First-principles data

AlC4SiTi6 [P-6m2, hexagonal], +3% biaxial strain parallel to (0001); r2SCAN+D3(BJ)-ATM (remark: doubtful: the average over energy may be far from the value at the Fermi level itself, and can even change the other way); density of states within about 0.4 eV of the Fermi level: 0.303 states/eV per atom
MoSTe [P3m1, trigonal]; rev-vdW-DF2; density of states within about 0.4 eV of the Fermi level: 0.126 states/eV per atom
CrO8V3 [Cmmm, orthorhombic]; revPBE; density of states within about 0.4 eV of the Fermi level: 0.409 states/eV per atom; spin polarisation near the Fermi level: 86.09 %; largest spin moment on one atom: 2.424 μB
MgPdTe4 [P21/c, monoclinic], -1% biaxial strain parallel to (010); PBEsol; density of states within about 0.4 eV of the Fermi level: 0.454 states/eV per atom; energy relative to the unstrained cell: 1.204 meV/atom; mean in-plane stress, positive in tension: -0.761 GPa
Pd2Au7Sn3 [P3m1]; PBEsol; density of states within about 0.4 eV of the Fermi level: 0.314 states/eV per atom
Fe2MnNi3 [C2/m, monoclinic]; BLYP; density of states within about 0.4 eV of the Fermi level: 0.980 states/eV per atom; spin polarisation near the Fermi level: 3.10 %; largest spin moment on one atom: 2.753 μB
Hf3Si8Ta5 [Pm, monoclinic]; WC; density of states within about 0.4 eV of the Fermi level: 0.462 states/eV per atom
Al8BC5 [R-3m, rhombohedral], -1.6% strain applied along the [0001] axis; vdW-DF-C09 (remark: doubtful); density of states within about 0.4 eV of the Fermi level: 0.187 states/eV per atom
Pd2Se3S [Pc]; r2SCAN (remark: doubtful); density of states within about 0.4 eV of the Fermi level: 0.212 states/eV per atom
AuInI4 [R-3m]; PBE+D3(BJ); density of states within about 0.4 eV of the Fermi level: 0.801 states/eV per atom
TaSi5C6 [P3m1], +3% biaxial strain in the (0001) plane; PBE; density of states within about 0.4 eV of the Fermi level: 0.167 states/eV per atom; mean in-plane stress, positive in tension: 13.79 GPa
Ga3HfNi12 [P4/mmm, tetragonal], +1% biaxial strain parallel to (001); LDA (remark: doubtful); density of states within about 0.4 eV of the Fermi level: 0.763 states/eV per atom
Ag2CuAl [P2/m]; r2SCAN; density of states within about 0.4 eV of the Fermi level: 0.241 states/eV per atom
Sb2W [Fdd2, orthorhombic]; LAK; density of states within about 0.4 eV of the Fermi level: 0.523 states/eV per atom
CGeSi14 [P3m1, trigonal], -0.8% strain applied along the [11-20] axis; PBE (remark: doubtful); density of states within about 0.4 eV of the Fermi level: 0.068 states/eV per atom
Ir3Mn [Cmcm, orthorhombic]; PBE; density of states within about 0.4 eV of the Fermi level: 0.939 states/eV per atom; largest spin moment on one atom: 2.296 μB